Simulation summary

compound; space group; theory; result
ZnCoFe4O8; F-43m; r2SCAN+U; "energy gain ΔE of the spin-spiral (SS) state vs. the lowest collinear state 0.0 meV per magnetic atom; relative reduction in the energy cost of a spin twist due to competing magnetic couplings 50 %; deviation from collinearity of the nearest mutually rotated spins in the spin spiral 0.00 deg; spin-spiral twist rate q 0 ° per nm"
orthorhombic KCuNb3O9; Pnc2, #30; r2SCAN+U; "energy gain ΔE of the spin-spiral (SS) state vs. the lowest collinear state 0.0 meV per magnetic atom; deviation from collinearity of the nearest mutually rotated spins in the spin spiral 0.00 deg; spin-spiral twist rate q 0 ° per nm"
tetragonal Rb2V3O8; P4bm, #100; r2SCAN+U; "energy gain ΔE of the spin-spiral (SS) state vs. the lowest collinear state 0.0 meV per magnetic atom; relative reduction in the energy cost of a spin twist due to competing magnetic couplings 100 %; deviation from collinearity of the nearest mutually rotated spins in the spin spiral 0.00 deg; spin-spiral twist rate q 0 ° per nm"
orthorhombic LuMnO3; -; r2SCAN+U; "energy gain ΔE of the spin-spiral (SS) state vs. the lowest collinear state 0.0 meV per magnetic atom; relative reduction in the energy cost of a spin twist due to competing magnetic couplings 40 %; deviation from collinearity of the nearest mutually rotated spins in the spin spiral 0.00 deg; spin-spiral twist rate q 0 ° per nm"
monoclinic CuMg2V2O8; P21/c, #14; r2SCAN+U; "energy gain ΔE of the spin-spiral (SS) state vs. the lowest collinear state 0.0 meV per magnetic atom; deviation from collinearity of the nearest mutually rotated spins in the spin spiral 0.00 deg; spin-spiral twist rate q 0 ° per nm"